Calculations on pyrite-type CdSe2 (Pa-3, #205) with r2SCAN+rVV10 (remark: without LO-TO splitting) yield a highest optical phonon frequency at Γ of 272 cm⁻¹.
Calculations on KNa2PO4 (P-1) with r2SCAN+rVV10 yield a frequency of the lowest Γ-point optical mode of 54 cm⁻¹ and an ω_max(Γ) with LO–TO splitting of 1143 cm⁻¹.
Calculations on HOY (P4/nmm, #129) with r2SCAN meta-GGA yield a magnetization M of 0.00 Bohr magnetons per atom.
With r2SCAN+rVV10, we obtain for alpha-Hg2MoO4 (C2/c) a mass density of 8.35 g/cm3, a ΔE vs. competing phases of -18 meV atom⁻¹ and a cohesive energy of 4.10 eV per atom.
With r2SCAN+rVV10, we obtain for CaIr2P2 (P3221, #154) a mass density of 9.14 g/cm3, a ΔE vs. competing phases of -18 meV atom⁻¹ and a cohesive energy of 5.90 eV per atom.
Calculations on BiHfNi (P63mc, #186) with r2SCAN meta-GGA yield a magnetization M of 0.00 Bohr magnetons per atom.
Calculations on BaGeLi2Se4 (I-42m, #121) with r2SCAN+rVV10 yield a formation energy from the elements of -1.34 eV per atom.
Calculations on HgMg2Ra3 (P-3m1, #164) with r2SCAN meta-GGA yield a cell volume per atom of 43.3 Å^3/atom.
Calculations on AgReO4 (P3121) (element: O) with r2SCAN meta-GGA yield an average O 1s screening shift of 1.29 eV.
Calculations on HfO4Zr (I-4m2, #119) with r2SCAN, of the electrons alone, at long wavelengths yield a refractive index (RI) of 1.999 and a n_max − n_min of 0.027.
Calculations on BaNi2O6Sm (P4/mmm, #123) with PBEsol, harmonic yield a lowest Γ-point optical phonon frequency (PBEsol, negative if imaginary) of 23 cm⁻¹, a PBEsol maximum zone-center phonon frequency without the nonanalytic term of 536 cm⁻¹, a lowest phonon frequency at cell-doubling q-points (PBEsol, negative if imaginary) of -151 cm⁻¹, a PBEsol minimum phonon frequency ω_min (negative if imaginary, otherwise set to 0) of -151 cm⁻¹ and an upper edge of the PBEsol phonon spectrum of 626 cm⁻¹.
With r2SCAN meta-GGA, we obtain for KN4ReZn2 (P3, #143) a mass density of 5.24 g/cm3 and a cohesive energy of 4.03 eV per atom.
Calculations on BaCO3 (R3m) with r2SCAN, static, by perturbation theory yield a static powder d_eff of 2.46 pm/V and a largest zero-frequency second-harmonic coefficient d for co-polarized fields of 3.56 pm/V.
With r2SCAN meta-GGA, we obtain for BaK2Nb3O9 (P4/mmm, #123) a magnetization M of 0.00 Bohr magnetons per atom.
Calculations on Ge2Se5Tl2 (C2/c, #15) with r2SCAN+rVV10 yield a mass density of 6.06 g/cm3, a ΔE vs. competing phases of -15 meV atom⁻¹ and a cohesive energy of 3.33 eV per atom. When it is measured, the density is 6 g/cm³ (Tl4Ge4S10 type, X-ray density, X-ray diffraction).
Calculations on BrNbO2 (Cm, #8) with r2SCAN+rVV10 yield a magnetization M of 0.00 Bohr magnetons per atom.